First-principles data

Q: What does r²SCAN+rVV10 give for the reaction O(surface) + 2 HCl(g) → 2 Cl(surface) + H2O(g) on structurally rearranged, initially clean (001) face of monoclinic HfO2 with 0.9 oxygen atoms per square nanometer each replaced by 2 Cl (1.05 nm² surface cell) (remark: not checked against measurements)?
A: The mean reaction energy (from zero up to this coverage) is -3.01 eV.